Simulation summary

the study of adsorption in HSE06 (starting from r2SCAN+rVV10's structures) gives the (010) facet of MgZn2Se3 (Cc) an E_ads(O) from HSE06 of 1.91 eV, an E_ads(S) from HSE06 of 0.70 eV and an oxygen adsorption energy minus sulfur adsorption energy with the HSE06 hybrid functional of 1.21 eV. the study of adsorption in HSE06 (starting from r2SCAN+rVV10's structures) predicts that the (010) facet of Ag2HgSiTeSe3 (Cm) has an E_ads(O) from HSE06 of 0.52 eV, an E_ads(S) from HSE06 of 0.62 eV and an oxygen adsorption energy minus sulfur adsorption energy with the HSE06 hybrid functional of -0.10 eV. the study of adsorption in HSE06 (starting from r2SCAN+rVV10's structures) gives the (011) facet of ZrAsSe (Immm) an E_ads(O) from HSE06 of 0.44 eV, an E_ads(S) from HSE06 of 0.20 eV and an oxygen adsorption energy minus sulfur adsorption energy with the HSE06 hybrid functional of 0.24 eV. the study of adsorption in HSE06 (starting from r2SCAN's structures) predicts that the (110) surface of ZnPo (F-43m) has an E_ads(O) from HSE06 of 2.16 eV, an E_ads(S) from HSE06 of 0.56 eV and an oxygen adsorption energy minus sulfur adsorption energy with the HSE06 hybrid functional of 1.60 eV. the study of adsorption in HSE06 (starting from r2SCAN+rVV10's structures) gives the (102) facet of CuCd2GaTe4 (I-42m) an E_ads(O) from HSE06 of 1.71 eV, an E_ads(S) from HSE06 of 0.63 eV and an oxygen adsorption energy minus sulfur adsorption energy with the HSE06 hybrid functional of 1.08 eV. the study of adsorption in HSE06 (starting from r2SCAN's structures) predicts that the (01-12) facet of Sc5Zr3N8 (R-3m) has an E_ads(O) from HSE06 of -0.061 eV. the study of adsorption in HSE06 (starting from r2SCAN's structures) gives the (110) facet of HfCuGe (I4/mmm) an E_ads(O) from HSE06 of -1.00 eV. the study of adsorption in HSE06 (starting from r2SCAN+rVV10's structures) gives the (010) facet of MgHg2Te3 (Cc) an E_ads(O) from HSE06 of 1.51 eV, an E_ads(S) from HSE06 of 0.58 eV and an oxygen adsorption energy minus sulfur adsorption energy with the HSE06 hybrid functional of 0.93 eV. the study of adsorption in HSE06 (starting from r2SCAN+rVV10's structures) gives the (310) facet of La5AuTe4 (I4/m) an E_ads(O) from HSE06 of -1.55 eV, an E_ads(S) from HSE06 of -2.18 eV and an oxygen adsorption energy minus sulfur adsorption energy with the HSE06 hybrid functional of 0.63 eV. the study of adsorption in HSE06 (starting from r2SCAN's structures) predicts that the (103) facet of TiNiCu (I4mm) (remark: on one of two sides that nearly tie) has an E_ads(O) from HSE06 of -2.96 eV and a nitrogen adsorption energy minus oxygen adsorption energy with the HSE06 hybrid functional of 0.41 eV. the study of adsorption in HSE06 (starting from r2SCAN's structures) predicts that the (10-14) facet of ThHfN2 (R-3m) (slab: large) has an E_ads(O) from HSE06 of -1.936 eV. the study of adsorption in HSE06 (starting from r2SCAN's structures) gives the (10-14) facet of Sc2TlP (R-3m) an E_ads(O) from HSE06 of -1.39 eV, an E_ads(S) from HSE06 of -1.91 eV and an oxygen adsorption energy minus sulfur adsorption energy with the HSE06 hybrid functional of 0.52 eV. the study of adsorption in HSE06 (starting from r2SCAN's structures) predicts that the (111) surface of ZrVSi (P4/nmm) has an E_ads(O) from HSE06 of -2.534 eV. the study of adsorption in HSE06 (starting from r2SCAN+rVV10's structures) predicts that the (102) facet of MgBeTe2 (I-42d) has an E_ads(O) from HSE06 of 0.64 eV, an E_ads(S) from HSE06 of 0.22 eV and an oxygen adsorption energy minus sulfur adsorption energy with the HSE06 hybrid functional of 0.42 eV. the study of adsorption in HSE06 (starting from r2SCAN's structures) gives the (010) surface of La2SiP (Cmcm) an E_ads(O) from HSE06 of -1.59 eV, an E_ads(S) from HSE06 of -2.55 eV and an oxygen adsorption energy minus sulfur adsorption energy with the HSE06 hybrid functional of 0.963 eV. the study of adsorption in HSE06 (starting from r2SCAN+rVV10's structures) gives the (11-20) facet of CdAlSbS (R3m) an E_ads(O) from HSE06 of -0.16 eV, an E_ads(S) from HSE06 of -0.33 eV and an oxygen adsorption energy minus sulfur adsorption energy with the HSE06 hybrid functional of 0.17 eV.